DFT-r2SCAN predicts that YInSc8Ga2N12 (space group #12) has an E_f of -1.58 eV atom⁻¹.
PBE+D3(BJ) predicts that a 2D sheet of 1T-Nb2CS2 (1-layer) has an E_f of -0.96 eV atom⁻¹.
DFT-PBE gives In3Al3P3Sb2As (space group #25) an E_f of -0.28 eV atom⁻¹.
DFT-PBE gives Cd4HgSSe4 (space group #160) (remark: doubtful: it includes the strain energy of another functional's geometry) an E_f of -0.52 eV atom⁻¹.
WC gives PVO4 (space group I-4) (remark: doubtful: it includes the strain energy of another functional's geometry) an E_f of -2.11 eV atom⁻¹.
DFT (LDA) predicts that cubic K2SiF6 has an E_f of -3.38 eV atom⁻¹. As measured, it has a formation enthalpy of -2956 kJ/mol (298 K).
DFT (LDA) predicts that AuSn4 intermetallic (space group #68) has an E_f of -0.12 eV atom⁻¹. In experiments on AuSn4 (η, Aea2), the formation enthalpy is -38.7 kJ/mol (273 K).
DFT-r2SCAN gives Cd4Hg4SSeTe6 (space group #25) an E_f of -0.39 eV atom⁻¹.
MACE-MPA-0+D3(BJ) (machine-learned potential) gives Ga3AsSbP (space group #8) an E_f of -0.26 eV atom⁻¹.
DFT-PBE predicts that Pb2PF (space group #166) has an E_f of -0.83 eV atom⁻¹.
DFT-PBEsol predicts that LaPd2Pt3 (space group Cmmm) has an E_f of -0.65 eV atom⁻¹.
DFT-PBE gives strontium magnesium iron hydride (SrMg2FeH8) (space group #164) an E_f of -0.39 eV atom⁻¹.
DFT-PBE predicts that InGa3PSb3 (space group #160) has an E_f of -0.15 eV atom⁻¹.
PET-OMAD-S (machine-learned potential) predicts that Al3BN4 (space group #215) has an E_f of -1.24 eV atom⁻¹.
r²SCAN+SOC predicts that ordered Hf0.5Zr0.5Si (space group #14) (remark: doubtful: it includes the strain energy of another functional's geometry) has an E_f of -0.92 eV atom⁻¹.
DFT-PBEsol predicts that 1T-PtSSe (remark: doubtful: it includes the strain energy of another functional's geometry) has an E_f of -0.41 eV atom⁻¹.
MACE-MPA-0 (machine-learned potential) gives La2OSe2 (space group P21/c) an E_f of -2.64 eV atom⁻¹.
DFT-PBE predicts that Ni3SnPbS2 (space group R-3m) has an E_f of -0.35 eV atom⁻¹.
PBE+D3(BJ) predicts that ordered In1.5Al0.5O3 (space group #146) has an E_f of -1.97 eV atom⁻¹.
SevenNet-0 (machine-learned potential) gives SiGeO4 (space group I41md) an E_f of -2.12 eV atom⁻¹.
MACE-MPA-0 (machine-learned potential) predicts that MnW3Co2Ni2 intermetallic (space group #42) has an E_f of 0.01 eV atom⁻¹.
DFT-PBEsol gives In12P6As3Bi2Sb (space group P1) an E_f of -0.10 eV atom⁻¹.
MACE-MPA-0 (machine-learned potential) predicts that Hg3Zn2Te5 (space group Imm2) has an E_f of -0.30 eV atom⁻¹.
DFT-PBE predicts that PdNiGe2 (space group Pmn21) has an E_f of -0.34 eV atom⁻¹.